crystal & system & method & remark & vacuum-level shift upon adsorption (vs. the adsorbate-free surface) [eV] \\
\hline
α-cristobalite SiO$_2$(101) slab with single (Q3) silanols at a coverage of 4.9 nm⁻² & adsorbed product of the step O-Ru(C5H5)* + N2H4 → O-Ru(NHNH2)* + CpH (earlier: RuCp2 binds at O-H and loses Cp as CpH), areal coverage of 0.61 per square nanometer & r2SCAN on r2SCAN+rVV10 geometries & the product may have lower forms & -0.76 \\